DFT results

Task: estimate the DFT-PBEsol result for Nb2WSi3Ge3 in C2, No. 5.
Answer: electronic density of states near the Fermi level (within about 0.4 eV) 0.329 states/eV per atom, Hill shear modulus 138.2 GPa, Young's modulus E in the Hill approximation 331.7 GPa, maximum zone-centre vibrational frequency of the computational cell 371.7 cm-1, Nb2WSi6–Nb2WGe6 mixing energy (C222 endmembers as reference) 23.94 meV per atom and ν_VRH 0.201